atomic Cl adsorbed on GaN(0001), with three Cl for every four top Ga atoms, surface concentration 0.95E14 cm-2
functional: r²SCAN+rVV10
remark: the slab has an unscreened polarization field; at best metastable, as a reacted form is lower in r2SCAN+rVV10
shortest interfacial Cl-Ga bond, adsorbate Cl to substrate Ga: 2.25 Å

MoO2Cl2 adsorbate on non-crystalline InGaZnO4 with an areal density of 6.9 OH groups per nm², molecular adsorption, coverage 0.86 nm⁻²
functional: r²SCAN+rVV10
remark: partly dissociated, with a bond stretched by over 18%; one small patch, and a learned potential made the glass; the surface is metastable, as it has a lower form; at best metastable, as a reacted form is lower in r2SCAN+rVV10; a bond of the surface opens
shortest interfacial Cl-Ga bond, adsorbate Cl to substrate Ga: 2.34 Å
shortest interfacial Mo-O bond, adsorbate Mo to substrate O: 1.91 Å
shortest interfacial O-Zn bond, adsorbate O to substrate Zn: 2.19 Å
shortest O-H···O hydrogen bond length, from surface H to acceptor O: 1.68 Å
largest Δd(Mo-Cl) on adsorption: 0.562 Å
largest Δd(Mo-O) on adsorption: 0.036 Å

SiMe3Cl adsorbed on fluorinated β-Ga2O3(010), with 2.9 terminal F and 8.7 bridging F per nm², molecular adsorption, coverage 0.73 nm⁻²
functional: r²SCAN+rVV10
remark: the surface is metastable, as it has a lower form; at best metastable, as a reacted form is lower in r2SCAN+rVV10
shortest interfacial Cl-Ga bond, adsorbate Cl to substrate Ga: 2.44 Å
largest Δd(Si-Cl) on adsorption: 0.091 Å
largest Δd(Si-C) on adsorption: -0.014 Å

atomic Cl adsorbed on GaAs(110), with one OH on each top Ga and one H on each top As, coverage 0.74 per nm²
functional: r²SCAN+rVV10
remark: a bond of the surface opens
shortest interfacial Cl-Ga bond, adsorbate Cl to substrate Ga: 2.19 Å